Calculated properties

crystal, space group, case, theory, remark, result
ScNaTe2, P63/mmc, -, DFT (PBEsol), -, formation energy -1.2 eV per atom
AlCu2Ir, F-43m, -, PET-OMat-S (machine-learned potential), -, volume 13 Å³ per atom
SnSi3, P-4m2, at 2 GPa, vdW-DF-C09, -, volume 23 Å³ per atom
V2CSi, Pmn21, at the lattice parameters of Mo2CSi, r2SCAN meta-GGA, -, density of states within about 0.2 eV of the Fermi level 0.546 states/eV per atom
ScFe2VN, P4/mmm, -, HSE06 hybrid DFT, doubtful, highest zone-centre vibration of the computed cell 577.9 cm⁻¹
ordered GeSe0.25Te0.75, P4/mmm, -, r2SCAN meta-GGA, -, volume 26 Å³ per atom
ZnLiAs, P4/nmm, -, N12, -, formation energy -0.4 eV per atom
Mo3HfS5Te3, P3m1, -, HSE06+D3(BJ), -, elastic constant C13 16.02 GPa; elastic constant C33 93.70 GPa; elastic constant C44 27.19 GPa; largest spin moment on one atom 0.300 μB; Poisson's ratio (Hill average) 0.246
CaBaSb, P4/nmm, -, r2SCAN meta-GGA, -, volume 37 Å³ per atom
Al2TeSe4, I4/m, -, PET-OMat-S (machine-learned potential), -, volume 29 Å³ per atom
CuAgY2, P4/mmm, -, r2SCAN meta-GGA, -, "density of states within about 0.2 eV of the Fermi level 0.579 states/eV per atom; mean Fermi velocity 5.838 10⁵ m/s; Drude plasma energy (mean over directions) 5.123 eV; Drude plasma energy (in the basal plane) 5.109 eV; Drude plasma energy (along c) 5.149 eV; resistivity times mean free path, ρλ (mean over directions) 12.21 10⁻¹⁶ Ω m²"
Al3BNP3, Cm, -, DD-r2SCANH, -, calculated smallest direct gap 1.118 eV
GaY3N, Pm-3m, -, DFT-LDA, -, formation energy -1.2 eV per atom
InAl2P3, P6322, -, WC, -, density of states within about 0.4 eV of the Fermi level 0.314 states/eV per atom
ZrSi2C3, Imm2, -, HSE06 hybrid DFT, doubtful: two programs disagree under PBEsol, lattice constant b 9.912 Å
ordered Ga0.5Al0.5N, P4/nmm, pressurized to 2 GPa, r2SCAN meta-GGA, -, lowest optical phonon at the zone centre (negative if imaginary) 163.4 cm⁻¹; mean lattice thermal conductivity at 300 K 22.17 W/(m K); lattice thermal conductivity across the c axis at 300 K 24.27 W/(m K); lattice thermal conductivity along the c axis at 300 K 17.97 W/(m K); mean lattice thermal conductivity at 300 K with a single isotope of each element 22.31 W/(m K)
HfZr3CN3, I4mm, -, r2SCAN+D3(BJ), -, density of states within about 0.2 eV of the Fermi level 0.262 states/eV per atom
ordered AgAlS0.5Se1.5, C2, +3.6% axial strain along [100] at fixed cross-section, OFR2, -, "energy relative to the unstrained cell 7.557 meV/atom; uniaxial stress, positive in tension 3.046 GPa"
TaW5, Cmmm, -, rev-vdW-DF2, -, density of states within about 0.2 eV of the Fermi level 0.370 states/eV per atom
CaBaOS, P63mc, -, DFT (PBEsol), -, elastic constant C33 65.46 GPa; elastic constant C44 24.22 GPa; Poisson's ratio (Hill average) 0.340; longitudinal speed of sound in a polycrystal 4.572 km/s; transverse speed of sound in a polycrystal 2.253 km/s; elastic Debye temperature 257.1 K
MgMoAu2, P4/mmm, on the lattice of MgMoIr2, r2SCAN meta-GGA, -, density of states within about 0.2 eV of the Fermi level 0.401 states/eV per atom; mean Fermi velocity 5.844 10⁵ m/s
ZnCuBaAs2, I-4m2, -, DFT-LDA, -, density of states within about 0.2 eV of the Fermi level 0.402 states/eV per atom
ZnIrY, Cmcm, -, BEEF-vdW, -, calculated band gap 0.0 eV
Al2MoFe3, P3m1, -, EAM (force field), -, shear modulus (Hill average) 51.21 GPa; Young's modulus (Hill average) 135.3 GPa; highest zone-centre vibration of the computed cell 355.0 cm⁻¹; energy of mixing from Fe2Al and Mo2Al in the P-3m1 structure 22.18 meV/atom; Poisson's ratio (Hill average) 0.322; longitudinal speed of sound in a polycrystal 5.470 km/s